Simulation summary

compound  case  method  remark  result
clean Au(100) surface after uptake of 3.0 I atoms/nm²  reaction HI(g) → I(surface) + 1/2 H2(g), 1.34 nm² supercell  RPBE//r²SCAN+rVV10  r2SCAN+rVV10 missed its lab check  mean ΔE_rxn from zero up to this coverage -0.68 eV
Ge(110) with top-site H termination (one H per top Ge atom) and 8.8 Cl per nm² substituted for H  reaction H(surface) + HCl(g) → Cl(surface) + H2(g), 1.36 nm² supercell  HSE06//r²SCAN+rVV10  r2SCAN+rVV10 missed its lab check on metals  mean ΔE_rxn from zero up to this coverage -0.23 eV; interval-averaged reaction energy (coverage from 6.6/nm² to the current coverage) 0.10 eV
initially bare Si(111), with adatoms and rest atoms (2×2), after adsorbing 1.3 Br per nm²  reaction HBr(g) → Br(surface) + 1/2 H2(g), 1.53 nm² cell  rev-vdW-DF2//r²SCAN+rVV10  r2SCAN+rVV10 missed its lab check on metals  mean ΔE_rxn from zero up to this coverage -1.73 eV
clean Rh(100) surface after uptake of 3.5 N atoms/nm²  reaction NH3(g) → N(surface) + 3/2 H2(g), 1.15 nm² supercell  r²SCAN+rVV10  this method missed its lab check; its electronic state is in doubt  mean ΔE_rxn from zero up to this coverage 0.29 eV
clean Ag(111) surface after uptake of 6.9 F atoms/nm²  reaction HF(g) → F(surface) + 1/2 H2(g), 0.86 nm² supercell  RPBE//r²SCAN+rVV10  r2SCAN+rVV10 missed its lab check  mean ΔE_rxn from zero up to this coverage 0.64 eV
clean Ir(100) surface after uptake of 20.4 Cl atoms/nm²  reaction Cl(g) → Cl(surface), 1.18 nm² supercell  r²SCAN+rVV10  this method missed its lab check; a rebuilt layer, which a real surface needn't reach; r2SCAN+rVV10's magnetism here may be an artefact  mean ΔE_rxn from zero up to this coverage -2.53 eV
4H-SiC(11-20), clean before adsorbing 3.7 H nm⁻²  reaction H(g) → H(surface), 1.07 nm² supercell  rev-vdW-DF2//r²SCAN+rVV10  r2SCAN+rVV10 missed its lab check on metals  mean ΔE_rxn from zero up to this coverage -3.64 eV
GaN (10-10) slab with every top Ga bonded to one F and every top N to one H, after 1.0 N/nm² were exchanged, each N for 3 F  reaction N(surface) + 3 HF(g) → 3 F(surface) + NH3(g), 0.99 nm² supercell  rev-vdW-DF2//r²SCAN+rVV10  not checked against measurements; a rebuilt layer, which a real surface needn't reach  mean ΔE_rxn from zero up to this coverage -0.59 eV
S/ZrN(100) with 14.3 S atoms nm⁻² adsorbed on the originally clean surface  reaction H2S(g) → S(surface) + H2(g), 0.84 nm² supercell  RPBE//r²SCAN+rVV10  not checked against measurements; a rebuilt layer, which a real surface needn't reach; its electronic state is in doubt; the slab may be too thin  mean ΔE_rxn from zero up to this coverage -0.45 eV
hydroxylated MgO(111) surface (13.1 bridging OH per nm²) after substitution of 3.3 OH per nm² with F  reaction OH(surface) + HF(g) → F(surface) + H2O(g), 0.92 nm² supercell  HSE06//r²SCAN+rVV10  not checked against measurements  mean ΔE_rxn from zero up to this coverage -0.94 eV; interval-averaged reaction energy (coverage from 1.1/nm² to the current coverage) -0.92 eV
rearranged form of α-cristobalite SiO2(101) with NH2, after replacing 0.6 NH2 per nm² by F  reaction NH2(surface) + HF(g) → F(surface) + NH3(g), 1.63 nm² cell  rev-vdW-DF2//r²SCAN+rVV10  not checked against measurements; the surface is metastable, as it has a lower form  mean ΔE_rxn from zero up to this coverage -0.73 eV
diamond(111), with one H on each top C atom, after replacing 13.7 H per nm² by F  reaction H(surface) + 1/2 F2(g) → F(surface) + 1/2 H2(g), 0.88 nm² supercell  RPBE//r²SCAN+rVV10  r2SCAN+rVV10 missed its lab check on metals  mean ΔE_rxn from zero up to this coverage -1.46 eV
clean Ru(10-10) surface after uptake of 17.4 Cl atoms/nm²  reaction HCl(g) → Cl(surface) + 1/2 H2(g), 0.92 nm² supercell  r²SCAN+rVV10  this method missed its lab check; a rebuilt layer, which a real surface needn't reach; its electronic state is in doubt; r2SCAN+rVV10's magnetism here may be an artefact  mean ΔE_rxn from zero up to this coverage -0.63 eV
β-Si3N4(10-10) terminated with 4.5 NH2 and 4.5 NH per nm², at an adsorbed HF coverage of 0.8 per nm²  reaction HF(g) → HF(surface, split or whole), 1.32 nm² supercell  HSE06//r²SCAN+rVV10  not checked against measurements  mean ΔE_rxn from zero up to this coverage -1.40 eV
Al2O3 (amorphous, initially bare) after 2-for-1 substitution of Br for O at 2.7 O sites per square nanometer  reaction O(surface) + Br2(g) → 2 Br(surface) + 1/2 O2(g), 1.11 nm² supercell  RPBE//r²SCAN+rVV10  not checked against measurements; a rebuilt layer, which a real surface needn't reach; one patch of a glass that a learned potential made  mean ΔE_rxn from zero up to this coverage 0.55 eV